DFT results

carbon (space group Fd-3m), substitutional Hg atom (HgC), charge 0, spin 1, about C2v symmetry, nucleus: C with 3 C at 1.49 to 1.50 Å and 1 Hg at 1.96 Å, with the most spin, mean of 2 alike by HSE06 → principal ¹³C hyperfine coupling constant of smallest magnitude 4.29 MHz, middle principal component of the carbon-13 HFC tensor (ordered by magnitude) 5.85 MHz, principal ¹³C hyperfine coupling constant of largest magnitude 83.5 MHz, core-polarization contribution to the ¹³C isotropic hyperfine coupling constant -32.3 MHz
4H-carborundum (space group P6_3mc), complex formed by a C-on-Si antisite and Cl on the C site (CSi–ClC), 4H polytype, charge 0, spin 1/2, on the hexagonal site of C and the quasi-cubic site of Si, about Cs symmetry, nucleus: C with 3 C at 1.60 to 1.61 Å, part of the defect, 4.25 Å from the atom with the most spin by HSE06 → principal ¹³C hyperfine coupling constant of smallest magnitude 2.53 MHz, middle principal component of the carbon-13 HFC tensor (ordered by magnitude) 2.60 MHz, principal ¹³C hyperfine coupling constant of largest magnitude 3.02 MHz, core-polarization contribution to the ¹³C isotropic hyperfine coupling constant 0.12 MHz